Relaxed structures from a DFT study of the reaction O-H* + Ti(OMe)4 → O-Ti(OMe)3* + MeOH (first ligand exchange) on hydroxylated α-Al2O3(0001), with 15.3 bridging OH per nm²

They can include metastable forms, forms that only their symmetry keeps from distorting, and reference structures, such as a clean host or a free molecule. Many lattices were held, and may come from another functional. Learned potentials proposed many of the starting structures, and made any amorphous part.

A slab (49 Al, 3 C, 29 H, 87 O and 1 Ti atoms), relaxed in r2SCAN+rVV10 with the first 35 atoms held:
169
Lattice="12.5758 0 0 -6.2879 10.891 0 0 0 25" pbc="T T F"
Al 0.001 0 6
Al 8.085 1.556 6
Al 3.594 3.112 6
Al -0.897 4.668 6
Al 7.187 6.224 6
Al 2.696 7.78 6
Al -1.796 9.335 6
O 11.002 0.59 6.137
O 1.299 1.069 6.137
O 3.871 1.453 6.137
O 6.511 2.146 6.137
O 9.383 2.625 6.137
O -0.621 3.009 6.137
O 2.019 3.702 6.137
O 4.892 4.181 6.137
O 7.464 4.565 6.137
O -2.472 5.258 6.137
O 0.401 5.737 6.137
O 2.972 6.121 6.137
O 5.612 6.814 6.137
O -4.091 7.293 6.137
O -1.519 7.677 6.137
O 1.121 8.369 6.137
O 3.994 8.848 6.137
O 6.565 9.233 6.137
O -3.37 9.925 6.137
O -0.498 10.404 6.137
O 2.074 10.788 6.137
Al 5.39 1.038 7.002
Al 0.899 2.594 7.002
Al 8.984 4.149 7.002
Al 4.492 5.705 7.002
Al 0.001 7.261 7.002
Al -4.49 8.817 7.002
Al 3.594 10.373 7.002
Al 2.695 0.517 7.279
Al 10.78 2.075 7.28
Al 6.291 3.631 7.277
Al 1.796 5.189 7.278
Al -2.693 6.742 7.278
Al 5.39 8.298 7.279
Al 0.899 9.855 7.278
O 4.275 0.07 8.282
O 6.787 0.561 8.278
O 9.6 0.933 8.278
O -0.215 1.621 8.281
O 2.294 2.117 8.284
O 5.106 2.488 8.279
O 7.87 3.177 8.28
O 10.384 3.669 8.279
O 0.616 4.041 8.282
O 3.375 4.732 8.276
O 5.888 5.222 8.275
O 8.702 5.597 8.277
O -1.114 6.292 8.278
O 1.399 6.782 8.275
O 4.207 7.152 8.276
O 6.974 7.844 8.276
O -3.091 8.34 8.275
O -0.283 8.714 8.274
O 2.48 9.404 8.274
O 4.992 9.894 8.275
O -4.774 10.268 8.278
Al 3.595 3.115 9.138
Al 7.189 6.219 9.147
Al -1.793 9.334 9.149
Al 8.087 1.555 9.152
Al -0.897 4.67 9.155
Al 2.694 7.782 9.152
Al 6.287 10.888 9.15
Al 5.39 1.04 9.609
Al 0.895 2.593 9.607
Al 8.985 4.148 9.61
Al 4.491 5.707 9.603
Al 0.003 7.268 9.606
Al -4.492 8.811 9.604
Al 3.588 10.369 9.606
O 5.807 6.699 10.447
O 1.314 8.266 10.449
O 3.807 8.737 10.45
O 8.361 0.127 10.46
O 11.182 0.468 10.469
O 1.1 0.958 10.468
O 3.856 1.68 10.463
O 6.692 2.039 10.468
O 9.2 2.521 10.468
O -0.612 3.219 10.476
O 2.199 3.608 10.485
O 4.694 4.073 10.46
O 7.464 4.786 10.459
O -2.278 5.134 10.467
O 0.206 5.63 10.453
O 2.97 6.328 10.459
O 8.315 7.181 10.455
O -1.513 7.908 10.46
O 6.559 9.446 10.454
O -3.185 9.811 10.46
O -0.685 10.305 10.465
Al 2.681 0.507 11.372
Al 10.784 2.064 11.389
Al 6.287 3.638 11.396
Al 1.78 5.225 11.387
Al -2.673 6.738 11.38
Al 5.391 8.273 11.39
Al 0.909 9.85 11.383
Al 8.062 1.585 11.72
Al 3.587 3.13 11.686
Al -0.9 4.676 11.732
Al 7.197 6.241 11.711
Al 2.706 7.797 11.722
Al -1.816 9.367 11.717
Al 6.239 10.848 11.721
O 6.016 5.148 12.542
O 1.529 6.699 12.533
O -4.769 10.433 12.545
O 4.042 0.005 12.616
O 6.948 0.443 12.609
O 9.603 1.11 12.574
H 0.427 1.912 12.645
O 2.37 2.036 12.573
O 5.099 2.655 12.569
O 7.646 3.102 12.628
O -2.004 3.535 12.625
O 0.647 4.328 12.646
O 8.73 5.755 12.556
O -1.306 6.211 12.61
H 4.48 6.407 12.573
H -0.543 6.816 12.626
O 4.239 7.347 12.586
O 6.794 7.761 12.602
O -2.929 8.223 12.608
H 7.549 8.372 12.612
O -0.278 8.899 12.572
O 2.285 9.32 12.615
O 5.11 9.735 12.588
H 3.045 9.929 12.644
H 4.788 0.631 12.653
O -0.434 1.472 12.652
H 1.031 3.447 12.719
H 8.375 3.745 12.666
O 3.181 4.614 12.699
H 7.368 0.154 13.425
H -1.582 3.277 13.449
H -2.51 7.922 13.42
H 5.391 9.356 13.425
H 9.749 1.421 13.468
H 2.659 1.816 13.467
H 5.289 2.949 13.466
H 6.103 4.952 13.482
H 8.879 6.014 13.466
H 1.658 6.517 13.472
H -0.123 9.196 13.47
H -4.552 10.548 13.469
Ti 3.229 4.627 14.498
H 3.154 8.102 14.758
H 0.506 2.277 14.964
O 4.966 4.334 15.023
O 2.558 6.172 15.138
O 2.318 3.232 15.215
C 0.998 2.984 15.644
C 2.89 7.464 15.606
H 0.411 3.91 15.664
H 6.474 3.215 15.851
H 2.026 7.886 16.13
C 5.551 3.722 16.154
H 3.736 7.412 16.301
H 4.871 2.986 16.598
H 1.017 2.55 16.65
H 5.799 4.475 16.91

A slab (49 Al, 4 C, 33 H, 88 O and 1 Ti atoms), relaxed in r2SCAN+rVV10 with the first 35 atoms held:
175
Lattice="12.5758 0 0 -6.2879 10.891 0 0 0 25" pbc="T T F"
Al 0.001 0 6
Al 8.085 1.556 6
Al 3.594 3.112 6
Al -0.897 4.668 6
Al 7.187 6.224 6
Al 2.696 7.78 6
Al -1.796 9.335 6
O 11.002 0.59 6.137
O 1.299 1.069 6.137
O 3.871 1.453 6.137
O 6.511 2.146 6.137
O 9.383 2.625 6.137
O -0.621 3.009 6.137
O 2.019 3.702 6.137
O 4.892 4.181 6.137
O 7.464 4.565 6.137
O -2.472 5.258 6.137
O 0.401 5.737 6.137
O 2.972 6.121 6.137
O 5.612 6.814 6.137
O -4.091 7.293 6.137
O -1.519 7.677 6.137
O 1.121 8.369 6.137
O 3.994 8.848 6.137
O 6.565 9.233 6.137
O -3.37 9.925 6.137
O -0.498 10.404 6.137
O 2.074 10.789 6.137
Al 5.391 1.038 7.002
Al 0.899 2.594 7.002
Al 8.984 4.149 7.002
Al 4.492 5.705 7.002
Al 0.001 7.261 7.002
Al -4.491 8.817 7.002
Al 3.594 10.373 7.002
Al 2.696 0.518 7.278
Al 10.779 2.076 7.279
Al 6.29 3.631 7.279
Al 1.797 5.187 7.276
Al -2.696 6.741 7.28
Al 5.393 8.299 7.277
Al 0.899 9.856 7.278
O 4.28 0.065 8.282
O 6.788 0.558 8.282
O 9.597 0.933 8.278
O -0.214 1.624 8.278
O 2.298 2.115 8.273
O 5.109 2.485 8.275
O 7.865 3.177 8.283
O 10.376 3.669 8.274
O 0.613 4.049 8.281
O 3.377 4.736 8.273
O 5.889 5.225 8.274
O 8.697 5.597 8.281
O -1.113 6.29 8.284
O 1.397 6.784 8.278
O 4.207 7.155 8.269
O 6.975 7.849 8.273
O -3.09 8.337 8.277
O -0.281 8.711 8.283
O 2.476 9.403 8.277
O 4.993 9.898 8.273
O -4.77 10.268 8.276
Al 3.599 3.11 9.134
Al 2.7 7.781 9.137
Al 0.006 0 9.15
Al 8.086 1.558 9.156
Al -0.911 4.661 9.154
Al 7.185 6.225 9.157
Al -1.797 9.333 9.152
Al 5.395 1.034 9.612
Al 0.891 2.592 9.603
Al 8.967 4.151 9.619
Al 4.503 5.705 9.596
Al -0.005 7.268 9.603
Al -4.491 8.816 9.605
Al 3.598 10.383 9.604
O 2.21 3.591 10.446
O 5.804 6.717 10.433
O 3.821 8.746 10.438
O 8.364 0.123 10.459
O 11.19 0.483 10.464
O 1.115 0.966 10.459
O 3.87 1.668 10.46
O 6.686 2.03 10.481
O 9.197 2.52 10.466
O -0.624 3.24 10.455
O 4.695 4.066 10.452
O 7.446 4.785 10.474
O -2.285 5.141 10.466
O 0.213 5.65 10.479
O 2.969 6.345 10.45
O 8.296 7.183 10.454
O -1.52 7.897 10.47
O 1.311 8.244 10.483
O 6.573 9.465 10.454
O -3.179 9.812 10.461
O -0.675 10.287 10.475
Al 1.787 5.183 11.323
Al 2.696 0.51 11.387
Al 10.785 2.081 11.389
Al 6.282 3.623 11.438
Al -2.722 6.73 11.381
Al 5.421 8.302 11.382
Al 0.919 9.851 11.382
Al 12.553 0.018 11.722
Al 8.065 1.577 11.726
Al 3.576 3.106 11.684
Al -0.909 4.697 11.739
Al 7.148 6.233 11.734
Al 2.748 7.82 11.692
Al -1.812 9.35 11.718
H 4.028 5.275 12.381
O 0.659 4.299 12.539
O 3.223 4.731 12.547
O 6.002 5.119 12.544
O 4.273 7.333 12.516
O 6.938 0.421 12.601
O 9.611 1.105 12.568
O -0.412 1.546 12.619
O 2.426 2.024 12.577
H 0.372 2.121 12.611
O 5.071 2.691 12.615
O 7.65 3.077 12.632
O -2.016 3.56 12.622
O 8.695 5.758 12.551
O -1.363 6.218 12.624
H -0.748 6.964 12.645
O 6.785 7.774 12.609
O -2.959 8.231 12.588
H 7.557 8.366 12.627
O -0.265 8.822 12.601
O 2.286 9.317 12.598
O 5.141 9.781 12.593
O -4.763 10.449 12.561
O -2.215 10.871 12.625
H 4.814 0.611 12.672
H 8.366 3.732 12.686
O 1.762 6.647 12.723
H 3.033 9.942 12.654
H 0.978 7.053 13.114
H 2.779 1.781 13.439
H 0.928 4.034 13.438
H 5.482 9.468 13.437
H 7.311 0.181 13.453
H 9.765 1.371 13.476
H 5.135 3.087 13.494
H -1.629 3.276 13.455
H 5.673 5.106 13.46
H 8.853 5.939 13.478
H 4.313 7.498 13.476
H -2.657 7.963 13.459
H -0.149 9.176 13.487
H -4.592 10.673 13.476
Ti 2.668 5.645 14.439
O 4.416 4.839 14.807
O 1.896 3.986 14.969
H -0.685 5.346 15.137
O 3.521 7.204 15.08
H 2.484 8.992 15.072
O 1.113 6.367 15.219
H 1.773 1.97 15.308
H 3.442 2.637 15.266
C 2.401 2.836 15.569
C 3.028 8.33 15.759
C 0.011 5.795 15.861
H 6.055 4.456 15.987
C 5.093 4.987 16.029
H 5.283 6.046 16.248
H 3.87 8.887 16.192
H -0.531 6.576 16.413
H 0.314 5.015 16.571
H 2.346 8.037 16.564
H 2.391 2.92 16.665
H 4.518 4.566 16.869

A slab (49 Al, 4 C, 33 H, 88 O and 1 Ti atoms), relaxed in r2SCAN+rVV10 with the first 35 atoms held:
175
Lattice="12.5758 0 0 -6.2879 10.891 0 0 0 25" pbc="T T F"
Al 0.001 0 6
Al 8.085 1.556 6
Al 3.594 3.112 6
Al -0.897 4.668 6
Al 7.187 6.224 6
Al 2.696 7.78 6
Al -1.796 9.335 6
O 11.002 0.59 6.137
O 1.299 1.069 6.137
O 3.871 1.453 6.137
O 6.511 2.146 6.137
O 9.383 2.625 6.137
O -0.621 3.009 6.137
O 2.019 3.702 6.137
O 4.892 4.181 6.137
O 7.464 4.565 6.137
O -2.472 5.258 6.137
O 0.401 5.737 6.137
O 2.972 6.121 6.137
O 5.612 6.814 6.137
O -4.091 7.293 6.137
O -1.519 7.677 6.137
O 1.121 8.369 6.137
O 3.994 8.848 6.137
O 6.565 9.233 6.137
O -3.37 9.925 6.137
O -0.498 10.404 6.137
O 2.074 10.789 6.137
Al 5.391 1.038 7.002
Al 0.899 2.594 7.002
Al 8.984 4.149 7.002
Al 4.492 5.705 7.002
Al 0.001 7.261 7.002
Al -4.491 8.817 7.002
Al 3.594 10.373 7.002
Al 2.697 0.518 7.278
Al 10.779 2.076 7.281
Al 6.29 3.629 7.279
Al 1.796 5.188 7.276
Al -2.694 6.742 7.279
Al 5.391 8.299 7.277
Al 0.898 9.855 7.279
O 4.275 0.066 8.276
O 6.788 0.559 8.276
O 9.598 0.932 8.28
O -0.215 1.623 8.279
O 2.296 2.117 8.277
O 5.107 2.486 8.273
O 7.868 3.179 8.282
O 10.379 3.67 8.275
O 0.617 4.044 8.28
O 3.377 4.736 8.277
O 5.889 5.227 8.277
O 8.699 5.598 8.28
O -1.113 6.288 8.275
O 1.401 6.781 8.274
O 4.207 7.156 8.273
O 6.971 7.846 8.277
O -3.095 8.338 8.274
O -0.283 8.71 8.275
O 2.482 9.402 8.281
O 4.991 9.894 8.279
O -4.773 10.268 8.275
Al 0.004 0 9.146
Al 3.599 3.111 9.139
Al 2.697 7.779 9.144
Al 8.084 1.556 9.159
Al -0.902 4.666 9.15
Al 7.189 6.224 9.152
Al -1.797 9.333 9.153
Al 5.392 1.032 9.606
Al 0.896 2.597 9.608
Al 8.976 4.149 9.616
Al 4.496 5.701 9.594
Al -0.008 7.268 9.603
Al -4.488 8.813 9.604
Al 3.588 10.379 9.611
O 4.7 4.06 10.449
O 5.787 6.716 10.449
O -1.532 7.893 10.448
O 8.355 0.121 10.462
O 11.188 0.479 10.47
O 1.116 0.966 10.463
O 3.864 1.667 10.456
O 6.691 2.03 10.466
O 9.196 2.518 10.467
O -0.619 3.236 10.459
O 2.209 3.596 10.471
O 7.448 4.788 10.468
O -2.283 5.141 10.464
O 0.218 5.643 10.455
O 2.989 6.35 10.465
O 8.292 7.182 10.463
O 1.312 8.252 10.454
O 3.815 8.743 10.473
O 6.57 9.462 10.453
O -3.187 9.805 10.464
O -0.691 10.292 10.451
Al 5.409 8.301 11.35
Al 2.698 0.498 11.382
Al 10.779 2.081 11.392
Al 6.29 3.617 11.411
Al 1.789 5.209 11.361
Al -2.694 6.734 11.389
Al 0.882 9.85 11.393
Al 12.556 0.03 11.713
Al 8.059 1.567 11.733
Al 3.569 3.086 11.691
Al -0.899 4.689 11.723
Al 7.162 6.23 11.723
Al 2.654 7.81 11.709
Al -1.806 9.339 11.726
H 4.188 5.107 12.369
O 0.658 4.234 12.548
O 5.983 5.129 12.529
O -0.265 8.858 12.532
O 6.911 0.44 12.586
O 9.609 1.095 12.568
O -0.418 1.545 12.626
O 2.452 1.997 12.618
H 0.333 2.166 12.648
O 5.098 2.665 12.578
O 7.65 3.086 12.622
O -2.025 3.559 12.611
O 3.307 4.702 12.574
O 8.705 5.758 12.555
O -1.311 6.214 12.617
H -0.585 6.864 12.636
O 6.754 7.757 12.613
O -2.947 8.215 12.604
H 7.52 8.359 12.636
O 2.269 9.333 12.604
O 5.17 9.762 12.619
H 2.991 9.986 12.62
O -4.771 10.433 12.562
O -2.223 10.867 12.618
H 4.835 0.574 12.652
H 8.376 3.731 12.673
O 1.711 6.604 12.692
O 4.174 7.364 12.69
H 2.884 1.695 13.423
H -1.634 3.28 13.444
H -2.563 7.936 13.44
H 4.345 8.005 13.388
H 5.664 9.487 13.399
H 7.15 0.151 13.472
H 9.756 1.359 13.478
H 5.265 2.97 13.473
H 0.792 4.537 13.462
H 5.75 5.176 13.475
H 8.862 5.959 13.478
H -0.033 9.018 13.471
H -4.591 10.695 13.466
Ti 2.829 6.08 14.12
O 4.511 5.424 14.792
O 1.705 4.925 14.996
H 1.294 8.544 15.029
H 3.581 9.483 14.999
H 1.289 2.913 15.116
O 0.46 9.06 15.105
H -0.66 7.292 15.154
O 2.783 7.593 15.2
H 2.967 3.366 15.507
H 4.733 8.217 15.522
C 1.917 3.673 15.6
C 3.697 8.577 15.61
C -0.498 8.212 15.732
H -1.435 8.771 15.792
C 4.883 5.462 16.148
H 5.768 6.098 16.291
H 5.14 4.455 16.503
H 1.657 3.722 16.664
H -0.185 7.939 16.746
H 3.522 8.842 16.66
H 4.079 5.851 16.789

A slab (49 Al, 3 C, 29 H, 87 O and 1 Ti atoms), relaxed in r2SCAN+rVV10 with the first 35 atoms held:
169
Lattice="12.5758 0 0 -6.2879 10.891 0 0 0 25" pbc="T T F"
Al 0.001 0 6
Al 8.085 1.556 6
Al 3.594 3.112 6
Al -0.897 4.668 6
Al 7.187 6.224 6
Al 2.696 7.78 6
Al -1.796 9.335 6
O 11.002 0.59 6.137
O 1.299 1.069 6.137
O 3.871 1.453 6.137
O 6.511 2.146 6.137
O 9.383 2.625 6.137
O -0.621 3.009 6.137
O 2.019 3.702 6.137
O 4.892 4.181 6.137
O 7.464 4.565 6.137
O -2.472 5.258 6.137
O 0.401 5.737 6.137
O 2.972 6.121 6.137
O 5.612 6.814 6.137
O -4.091 7.293 6.137
O -1.519 7.677 6.137
O 1.121 8.369 6.137
O 3.994 8.848 6.137
O 6.565 9.233 6.137
O -3.37 9.925 6.137
O -0.498 10.404 6.137
O 2.074 10.789 6.137
Al 5.391 1.038 7.002
Al 0.899 2.594 7.002
Al 8.984 4.149 7.002
Al 4.492 5.705 7.002
Al 0.001 7.261 7.002
Al -4.491 8.817 7.002
Al 3.594 10.373 7.002
Al 2.696 0.518 7.278
Al 10.779 2.076 7.28
Al 6.29 3.63 7.278
Al 1.796 5.188 7.277
Al -2.694 6.742 7.279
Al 5.391 8.299 7.278
Al 0.899 9.855 7.278
O 4.276 0.065 8.279
O 6.788 0.558 8.277
O 9.599 0.932 8.277
O -0.214 1.622 8.279
O 2.297 2.116 8.276
O 5.106 2.485 8.273
O 7.867 3.179 8.28
O 10.379 3.671 8.274
O 0.616 4.044 8.278
O 3.377 4.736 8.275
O 5.888 5.228 8.277
O 8.698 5.599 8.28
O -1.114 6.29 8.277
O 1.401 6.782 8.275
O 4.208 7.157 8.273
O 6.972 7.846 8.278
O -3.094 8.337 8.276
O -0.283 8.711 8.277
O 2.482 9.402 8.281
O 4.991 9.894 8.279
O -4.772 10.268 8.276
Al 0.004 0 9.147
Al 3.597 3.112 9.138
Al 2.699 7.778 9.147
Al 8.085 1.557 9.152
Al -0.902 4.665 9.151
Al 7.188 6.224 9.155
Al -1.797 9.332 9.152
Al 5.391 1.034 9.606
Al 0.896 2.597 9.608
Al 8.975 4.152 9.615
Al 4.496 5.701 9.595
Al -0.007 7.265 9.603
Al -4.49 8.812 9.606
Al 3.591 10.377 9.608
O 4.697 4.059 10.446
O 8.359 0.124 10.456
O 11.187 0.478 10.468
O 1.115 0.965 10.463
O 3.864 1.663 10.456
O 6.69 2.032 10.464
O 9.196 2.519 10.462
O -0.622 3.233 10.455
O 2.208 3.594 10.468
O 7.448 4.789 10.468
O -2.284 5.142 10.463
O 0.216 5.641 10.456
O 2.988 6.348 10.464
O 5.787 6.719 10.45
O 8.294 7.182 10.465
O -1.526 7.898 10.457
O 1.307 8.254 10.457
O 3.81 8.744 10.474
O 6.568 9.461 10.457
O -3.187 9.806 10.466
O -0.688 10.292 10.461
Al 2.696 0.5 11.385
Al 10.78 2.079 11.388
Al 6.287 3.621 11.413
Al 1.785 5.208 11.37
Al -2.692 6.732 11.392
Al 5.403 8.3 11.36
Al 0.894 9.857 11.377
Al 12.555 0.029 11.713
Al 8.062 1.579 11.72
Al 3.567 3.085 11.689
Al -0.902 4.684 11.723
Al 7.161 6.231 11.729
Al 2.648 7.8 11.715
Al -1.813 9.342 11.725
H 4.155 5.123 12.355
O 0.651 4.225 12.546
O 5.994 5.122 12.527
O -0.261 8.855 12.548
O 6.921 0.444 12.586
O 9.604 1.092 12.564
O -0.421 1.544 12.623
O 2.452 1.995 12.615
H 0.324 2.172 12.646
O 5.095 2.663 12.579
O 7.651 3.085 12.621
O -2.031 3.554 12.607
O 3.294 4.693 12.573
O 8.707 5.76 12.554
O -1.315 6.205 12.618
O 6.754 7.76 12.616
O -2.945 8.216 12.604
H 7.519 8.363 12.638
O 2.264 9.338 12.6
O 5.164 9.768 12.621
H 2.999 9.978 12.609
O -4.772 10.435 12.568
O -2.219 10.867 12.622
H 4.828 0.587 12.651
H 8.372 3.735 12.676
O 1.707 6.599 12.688
H -0.569 6.828 12.661
O 4.18 7.372 12.682
H 7.262 0.178 13.443
H 2.879 1.707 13.428
H -1.639 3.283 13.443
H 5.661 5.171 13.447
H -2.576 7.928 13.444
H 4.315 7.994 13.406
H 5.646 9.494 13.409
H 9.764 1.368 13.468
H 5.25 2.986 13.471
H 0.798 4.51 13.467
H 8.866 5.943 13.481
H -0.05 9.026 13.466
H -4.603 10.714 13.469
Ti 2.819 6.066 14.142
O 4.521 5.38 14.753
O 1.684 4.887 14.981
H 2.947 9.558 14.962
H 1.392 2.852 15.074
O 2.803 7.528 15.201
H 5.94 6.739 15.414
C 1.905 3.656 15.62
H 2.978 3.424 15.666
C 3.248 8.764 15.658
C 5.294 5.93 15.793
H 4.345 8.781 15.754
H 5.947 5.157 16.22
H 1.509 3.69 16.642
H 4.671 6.335 16.6
H 2.826 8.977 16.648
